First-principles data

Mg2Cd2ZnTe5 (space group R3m) by PET-OMat-S (machine-learned potential) → C44 11.14 GPa, VRH Poisson's ratio 0.336, longitudinal acoustic velocity (polycrystalline average) 3.335 km/s, polycrystalline transverse sound velocity 1.658 km/s, Debye temperature ΘD from the average sound velocity 170.6 K
ordered InP₀.₅Sb₀.₅ (space group #26) by DFT (PBEsol) → volume 30 A^3/atom
Ca4Bi2O (space group I4/mmm), +4.5% shear strain between [100] and [001] by r2SCAN meta-GGA → calculated smallest direct gap 1.467 eV
HgCd₂SeTe₂ (space group #8), +1.12% [001]/[010] shear strain by DFT (PBEsol) → E_strained − E_unstrained 0.230 meV per atom, σ_shear 0.214 GPa
TlCsSiCl₅Br (space group #44) by r2SCAN meta-GGA → wavenumber of the lowest-lying optical phonon at the Brillouin zone centre (negative if imaginary) 18.29 1/cm
AlNi₂AgO₄ (space group #121) by PBEsol+SOC → net magnetization 0.5 μB per atom
Hg₂Cd₂Mg₂TeS₅ (space group #5), uniaxial strain ∥ [010]: +3%, transverse dimensions constant by HSE06 hybrid DFT → calculated smallest direct gap 1.511 eV, E_strained − E_unstrained 4.665 meV per atom, uniaxial stress (tension positive) 1.887 GPa
AlCuBe₂S₄ (space group #121) by r2SCAN meta-GGA → volume 16 A^3/atom
Be2Cd2STe3 (space group Pmm2) by BLYP+D4 → volume 26 A^3/atom
SnGe3S2Se2 (space group R3m) by PET-OMAD-S (machine-learned potential) (remark: without LO-TO splitting) → top zone-centre optical mode 250 1/cm
BiCrO₄ (space group #15) by PBEsol+SOC → maximum site-projected spin moment 0.870 Bohr magnetons, maximum absolute site-resolved orbital moment m_orb 0.016 Bohr magnetons
MgCdS2 (space group R-3m) by DFT (PBEsol) (remark: without LO-TO splitting) → top zone-centre optical mode 388 1/cm